Calculations on a free pair of neutral neon and tellurium atoms (lowest-energy electronic solution found, classical scattering integral over the repulsive part of the pair potential, energy as ECM) with scalar-relativistic Hartree-Fock (remark: not checked against measurements) yield a σMT(E = 100 eV) of 3.47 Å², a σMT(E = 300 eV) of 2.13 Å², a σMT(E = 1000 eV) of 1.03 Å² and a σMT(E = 3000 eV) of 0.484 Å².
Calculations on an unsupported (111) film with a thickness of 1.1 nm, made of cubic Rh (space group Fm-3m) (thickness: 5 atomic layers, top-side adsorbate: ordered Cl at 8 atoms/nm², temperature: 300 K, transport direction: [1-21]) with RPBE on rescaled r2SCAN geometries (remark: not checked against measurements; the adsorbed atoms are so close that they probably repel and overlap) yield a ballistic electrical conductance per unit transverse length of 21.7 G₀/nm, a ballistic conductance per unit cross-sectional area of 1.51 ×10¹⁵ S/m², a bulk-normalized ballistic conductance per area of 0.669 and an electrical conductivity normalized to the bulk value for the same constant relaxation time of 0.474.
With HSE06 on r2SCAN geometries, we obtain for an H atom (neighbours Ga at 1.63 Å (which has 3 O), Zn at 1.77 Å (4 O); nearest O at 2.59 and 2.61 Å) at an O vacancy holding one H (charge +1; as H on metal; the missing O was bonded to 1 In, 1 Ga and 1 Zn; nearest metals Ga at 1.7 Å, Zn at 2.0 Å, In at 2.3 Å, Ga at 2.8 Å and Ga at 3.3 Å) in InGaZnO4 (amorphous, low density, 5.53 g/cm³) (remark: such values missed their lab check, which had only other elements; a learned potential made the glass; includes a lasting rearrangement of the glass) a ²H QCC (C_Q) of 0.071 MHz and an asymmetry parameter of the nuclear quadrupole interaction of 0.33.
Calculations on adsorbed MoF6 on bare Mo(110) (coverage 0.89 per nm², reacted: split into MoF4 (on Mo) and 2 × F (on Mo), 2 Mo-F bonds opened) with rev-vdW-DF2 (remark: the same calculation in r2SCAN+rVV10 missed its lab check; other products may be lower) yield a reaction energy for chemisorption from the gas, with reaction at the surface (negative = exothermic) of -5.21 eV.
Calculations on the reaction Al(CH3CH(CH2)CH3)(EtCp)* → Al(EtCp)* + CH3CH(CH2)CH3* on Al/Ni-terminated NiAl(110) with harmonic transition-state theory on rev-vdW-DF2 (remark: this method missed its lab check on barriers) yield a log10 of the forward rate coefficient in s⁻¹ at 200 °C of 8.4, a log10 of the forward rate coefficient in s⁻¹ at 300 °C of 9.0, a log10 of the forward rate coefficient in s⁻¹ at 400 °C of 9.5 and a log10(k_rev/s⁻¹) at 300 °C, per site at unit coverages of 8.6.
Calculations on the etch step (*Si)SiBr3 + HF(g) + H2O(g) → *SiH + H2O(g) + SiBr3F(g) (HF breaking the last Si-Si back bond, with H2O as the proton's relay) on Si(111) with one H on each top Si atom (1.15 nm^2 surface supercell) with HSE06-D3(BJ)//r2SCAN+rVV10 (remark: r2SCAN+rVV10 missed its lab check on barriers; a higher saddle may lie on the way; the saddle covers only a later part of the step; the saddle covers only part of the step) yield a reverse barrier from the adsorbed products of 2.42 eV.
With ωB97M-V//ωB97X-D3(BJ), we obtain for e + FeOCl → Cl + FeO+ + 2e (dissociative ionization, gas phase) (remark: not checked against measurements; a ground state's spin is unsure) a 0 K thermochemical threshold energy of 12.61 eV.
Calculations on a free pair of neutral titanium and lanthanum atoms (lowest electronic state found, relative to the separated-atom limit) with scalar-relativistic Hartree-Fock (remark: not checked against measurements) yield an interaction potential at an internuclear distance of 2.2 Å of 2.465 eV.
Calculations on Cu at an interstitial site (Cu_i) in quartz (SiO2) (space group P3221) (at the lowest point of the migration energy curve) with DFT-HSE06 (remark: not checked against measurements) yield a relaxation volume in charge state +1 with the Fermi level at the valence band maximum of 9.0 Å3 and an Ω_rel for q = +1 with EF at the conduction-band minimum of 25.9 Å3.
Calculations on O-vacancy defect near the interface of an amorphous ZrO2 film on amorphous SiO2 (0.3 Å into the amorphous ZrO2 from interface 1, total charge 0, reaction: the O vacancy + H2 → 2 H on its cations) with DFT-r2SCAN (remark: one path at one site in one model; the H2 is bound to the site; may include a change elsewhere in the stack; not checked against measurements) yield an ETS − EFS of 1.28 eV.
With transition-state theory on rev-vdW-DF2//r2SCAN+rVV10, we obtain for the reaction O-H* + Hf(OiPr)4 → O-Hf(OiPr)3* + iPrOH (Hf(OiPr)4 = tetraisopropoxohafnium) on amorphous Al2O3 with 7.2 OH per nm² (2.22 nm² cell, gas at 10 Pa) (remark: not checked against measurements; an upper limit; one patch of a glass that a learned potential made; the slab has a lower form) an activation energy from the local Arrhenius slope for gaseous product desorption at 250 °C of 0.55 eV and a log10 of the rate coefficient for desorption of the gaseous product in s⁻¹ at 250 °C of 12.7.
With transition-state theory on rev-vdW-DF2//r2SCAN+rVV10, we obtain for the reaction O-H* + Hf(NO3)4 → O-Hf(NO3)3* + HNO3 on Cu2O(100) slab with 5.6 bridge-bonded OH per nm² (native Cu oxide model) (surface cell area 1.43 nm², p = 10 Pa) (remark: this method missed its lab check on sticking probabilities) an Arrhenius Ea of the reaction from the adsorbed state at 250 °C of 0.38 eV, a log10 of the rate constant from the adsorbed state in s⁻¹ at 250 °C of 9.6, a log kb (base 10, backward reaction, s⁻¹) at 250 °C of 12.5 and a log10 of the fraction of impinging molecules that react at 250 °C of 0.0.
With HSE06 + one-dimensional multiphonon theory, we obtain for an O interstitial (O_i) in monoclinic HfO2 (total spin moment of 1 μB in the +1 charge state and 0 μB in the 0 charge state) (remark: one vibration describes it poorly; the host also self-traps holes; from an extrapolated curve; near or past the s-wave limit, so it only shows fast capture; such values missed their lab check badly, and real capture can be far faster) a σp(T = 300 K) for direct multiphonon capture of a hole at a defect of charge 0 of 4.7e-15 cm², a σp(T = 150 K) for direct multiphonon capture of a hole at a defect of charge 0 of 4.7e-15 cm², a σp(T = 450 K) for direct multiphonon capture of a hole at a defect of charge 0 of 4.8e-15 cm², a hole capture coefficient Cp at room temperature by direct multiphonon capture, initial charge state 0 of 3.1e-08 cm³/s and an Ea of the hole-capture cross-section σp(T) around 300 K (initial charge state q = 0) of 0.00 eV.
Calculations on the aqueous cleavage of the Si-O bond of Si(OH)3-OSi(OH)F2 (a cluster model of SiO2) by F⁻ (3 further explicit waters, etchant at 1 mol/L, associative path) with ωB97M-V/SMD//B3LYP-D4 (remark: this method missed its lab check) yield a gas-phase electronic contribution to ΔG‡ at 25 °C of 16.0 kJ mol⁻¹, an implicit solvation term in ΔG‡ (25 °C) of 15.7 kJ mol⁻¹, a ZPE contribution to ΔG‡ at 25 °C of 3.0 kJ mol⁻¹, a finite-temperature enthalpy correction to the Gibbs free energy barrier (without ZPVE) at 25 °C of -2.2 kJ mol⁻¹ and a −TΔS‡ at 25 °C of 4.7 kJ mol⁻¹.
Calculations on C on Al's site in wurtzite AlN (space group P63mc) (neutral, 1 unpaired electron, C relaxed off the site, 1e20 defects/cm³) with r2SCAN + T-matrix and Boltzmann transport (remark: this method missed its lab check; leaves out scattering by the defect's spin or reorientation) yield an average inverse relaxation time for phonon-defect scattering at 2 THz (mass term only) of 0.033 ns⁻¹, an average inverse relaxation time for phonon-defect scattering at 3 THz (mass term only) of 0.16 ns⁻¹, an average inverse relaxation time for phonon-defect scattering at 4 THz (mass term only) of 0.51 ns⁻¹, an average inverse relaxation time for phonon-defect scattering at 6 THz (mass term only) of 2.7 ns⁻¹, an average inverse relaxation time for phonon-defect scattering at 8 THz (mass term only) of 15 ns⁻¹ and an average inverse relaxation time for phonon-defect scattering at 12 THz (mass term only) of 57 ns⁻¹.
Calculations on the intermediate in the aqueous oxidation of the Si-Si bond of Si(SiH3)2(OH)-SiH3 (a cluster model of silicon) by H2O2 (2 further explicit waters, etchant at 1 mol/L, multistep oxidation; at this point: adduct) with B3LYP-D4/C-PCM yield a Si-Si bond distance (bond to the leaving group) of 2.368 Å.
Calculations on C-doped Σ5 (210)[001] symmetric tilt grain boundary of bcc Nb (solute coverage of one atom per 0.98 nm²) with DFT-PBEsol (remark: only its sign in r2SCAN was checked against measurements) yield a Rice-Wang ΔW_sep per solute, most favorable free-surface site on either side of the fracture (< 0 embrittling) of 0.58 eV.
Calculations on the aqueous half-reaction [Cu(CH2N5)2(H2O)3] + e⁻ ⇌ [Cu(CH2N5)2]⁻ + 3 H2O (ligand, in any protonation state: 5-aminotetrazolate) with PBE0-D3(BJ)/SMD//B3LYP-D4 with 12 explicit outer waters (remark: the method's mean absolute error on like measurements is 0.19 V) yield an E⁰ vs. standard hydrogen electrode of 0.64 V.
Calculations on the etch reaction ZrF4(s) + 3 CF3COOH(g) → ZrF(CF3COO)3(g) + 3 HF(g) of bulk solid ZrF4 (space group C2/c) with HSE06-D3(BJ)//r2SCAN+rVV10 (remark: only r2SCAN+rVV10 has a lab check's verdict) yield an overall ΔE per removed atom of 2.93 eV.
Calculations on single K atom on suspended graphene with a hexavacancy (one C6 ring missing) whose 6 rim atoms are each saturated with one F with r2SCAN+rVV10 (remark: not checked against measurements) yield a permeation barrier across the sheet, referenced to the landing site of 2.00 eV.
With r2SCAN on r2SCAN+rVV10 geometries, we obtain for one H2 molecule in Si4O5N2 (amorphous) (deepest energy well in a single cell, centered 2.89 Å from the closest atom of the undisturbed matrix, with a closest contact of 2.73 Å between H and O) (remark: not checked against measurements; a learned potential made the glass) a solution energy E_sol (gas-phase reference, negative = bound) of -0.05 eV.
With r2SCAN+rVV10, we obtain for the reaction Si-Si + NH3 → Si-NH2 + H-Si of one molecule with one Si-Si bond in hydrogenated a-Si containing 10 atomic percent hydrogen (represented by H12Si108) (at one 2.45 Å bond picked for a low product, with the attacked Si bonded to 1 H and 3 Si, and the leaving Si to 4 Si at angles of 109°, 119° and 122° to the bond, with the molecule beside it, before it reacts) (remark: a learned potential made the glass; other bonds change too) an atoms-in-molecules (AIM) charge on the Si undergoing attack of 0.55 e, a q_Bader(leaving Si) of 0.03 e, an AIM charge on the nitrogen atom from the reactant molecule of -1.32 e and a Bader charge of the transferred hydrogen of 0.44 e.
Calculations on GaEt3 adsorbed on bare Pt(111) (molecular adsorbate, areal density 0.94 nm⁻²) with r2SCAN+rVV10 (remark: at best metastable, as a reacted form is lower in r2SCAN+rVV10) yield a sum of the net atomic Bader charges over the adsorbate of 0.08 e and a Φ(with adsorbate) − Φ(without adsorbate) of -0.59 eV.
Calculations on the aqueous-phase conversion of [Fe(H2O)6]³⁺ to [Fe(C3H2O4)(H2O)4]⁺ by uptake of C3H2O4²⁻ and loss of 2 H2O (ligand, in any protonation state: malonate) with LC-ωPBE-D3(BJ)/SMD//B3LYP-D4 with no outer waters (remark: the same calculation in ωB97M-V/SMD missed its lab check; the method's mean absolute error on like measurements is 8.8 log units) yield a lg K for complex formation at 25 °C of 28.6.